AlTaZrC (space group P-3m1) by PET-MAD-S 1.6 (machine-learned potential) → elastic Debye temperature 468.7 K
AuPt5 (space group Cmmm) by r2SCAN meta-GGA → energy of formation 0.04 eV per atom